Calculations on NiPtSi2 in Pmn21 with DFT (LDA) yield a DOS near EF (about ±0.2 eV) of 0.264 states/eV per atom.
With WC, we obtain for tetragonal MnCoZn₂ in I4/mmm (at 3 GPa) a DOS near EF (about ±0.2 eV) of 0.562 states/eV per atom, an average electron speed at the Fermi level of 4.213 10⁵ m/s, a spin polarization around the Fermi energy of -37.49 % and a largest local magnetic moment (spin contribution) of 3.117 Bohr magnetons.
With DFT (LDA), we obtain for tetragonal Pt₅Li₄ in I4/mmm a DOS near EF (about ±0.2 eV) of 0.591 states/eV per atom.
Calculations on monoclinic Ag₂ZnSi₂ in C2/m with WC yield a DOS near EF (about ±0.2 eV) of 0.325 states/eV per atom.
Calculations on β-dichromium nitride in P3̄1m (-0.8% uniaxial strain along [0001]) with rMS-RPBEl yield a DOS near EF (about ±0.2 eV) of 1.007 states/eV per atom, an energy difference ΔE with respect to the unstrained lattice of 0.177 meV/atom and a uniaxial stress (+ tensile, − compressive) of -1.608 GPa.
With DFT-PBEsol, we obtain for orthorhombic Zr₃Ta₃Ir₂ in Pmm2 a DOS near EF (about ±0.2 eV) of 0.747 states/eV per atom.
With DFT-PBEsol, we obtain for orthorhombic Au₃BiO₆ in Cmmm a DOS near EF (about ±0.2 eV) of 0.520 states/eV per atom.
Calculations on cubic FeZn₆ in Fm3̄m (+3% biaxial strain in the (111) plane) with DFT (LDA) yield a DOS near EF (about ±0.2 eV) of 0.349 states/eV per atom, a spin polarization around the Fermi energy of 10.74 %, a largest local magnetic moment (spin contribution) of 1.051 Bohr magnetons, a MAE per atom (> 0 for easy axis) of 0.000 meV/atom, a Ku of 0.003 MJ/m³ and a local orbital moment on the most magnetic species of 0.034 Bohr magnetons.
With OFR2, we obtain for HfAuZn4 in P6/mmm (-0.8% uniaxial strain along [0001]) a DOS near EF (about ±0.2 eV) of 0.345 states/eV per atom.
Calculations on orthorhombic Ag₂InBi₃ in Amm2 with r²SCAN+rVV10 yield a DOS near EF (about ±0.2 eV) of 0.393 states/eV per atom.
Calculations on TaMo2C2 in R-3m with r²SCAN+rVV10 yield a DOS near EF (about ±0.2 eV) of 0.452 states/eV per atom.
With SCAN, we obtain for tetragonal IrAgNi₂Al₄ in I4mm a DOS near EF (about ±0.2 eV) of 0.408 states/eV per atom.
With DFT (r2SCAN), we obtain for Ta6FeAlGa in P-6 (+1% uniaxial strain along [0001], other dimensions held) a DOS near EF (about ±0.2 eV) of 0.544 states/eV per atom, an energy difference ΔE with respect to the unstrained lattice of 1.321 meV/atom and a uniaxial stress (+ tensile, − compressive) of 2.638 GPa.
With r²SCAN-L, we obtain for cubic Ba₄Pt in Pm3̄m (+1.5% biaxial strain in the (001) plane, other dimensions held) a DOS near EF (about ±0.2 eV) of 0.803 states/eV per atom.
Calculations on 2H-tantalum diselenide (+2.4% uniaxial strain along [1-100], other dimensions held) with rVV10 yield a DOS near EF (about ±0.2 eV) of 0.883 states/eV per atom, an energy difference ΔE with respect to the unstrained lattice of 5.757 meV/atom and a uniaxial stress (+ tensile, − compressive) of 3.286 GPa.
With DFT (r2SCAN), we obtain for tetragonal HfTiGe in P4/nmm (+2% biaxial strain in the (110) plane) a DOS near EF (about ±0.2 eV) of 0.760 states/eV per atom, an energy difference ΔE with respect to the unstrained lattice of 12.90 meV/atom and an average in-plane stress (tensile positive) of 5.846 GPa.
With rev-vdW-DF2, we obtain for orthorhombic TaSi₂ (tantalum disilicide) in Cmcm a DOS near EF (about ±0.2 eV) of 0.411 states/eV per atom.
Calculations on Ni3Fe in I4/mmm (on the lattice of Ni3Sn) with hybrid DFT (HSE06) yield a DOS near EF (about ±0.2 eV) of 0.314 states/eV per atom, a spin polarization around the Fermi energy of -27.36 % and a largest local magnetic moment (spin contribution) of 3.533 Bohr magnetons. In the lab, unstrained Ni3Fe (phase not stated) shows an ordered moment of 2.97 μB (for Fe, ordered alloy, order about 0.9 assumed, neutron diffraction).
Calculations on rock-salt yttrium arsenide with DFT (LDA) yield a DOS near EF (about ±0.2 eV) of 0.118 states/eV per atom.
Calculations on cubic V₆GePb in Pm3̄ (at 6 GPa) with AM05 yield a DOS near EF (about ±0.2 eV) of 1.456 states/eV per atom.
With SCAN, we obtain for PdPt2AgO6 in Cmmm a DOS near EF (about ±0.2 eV) of 0.378 states/eV per atom.
Calculations on Ge2SiC in R-3m (at 1.5 GPa) with rev-vdW-DF2 yield a DOS near EF (about ±0.2 eV) of 0.239 states/eV per atom.
Calculations on orthorhombic CoAgInBi in Pmn2₁ (-2.25% uniaxial strain along [100]) with DFT (r2SCAN) yield a DOS near EF (about ±0.2 eV) of 0.576 states/eV per atom, an energy difference ΔE with respect to the unstrained lattice of 1.903 meV/atom and a uniaxial stress (+ tensile, − compressive) of -1.198 GPa.
Calculations on monoclinic WO₂ (tungsten dioxide) in C2/c with r²SCAN+D3(BJ) yield a DOS near EF (about ±0.2 eV) of 0.307 states/eV per atom.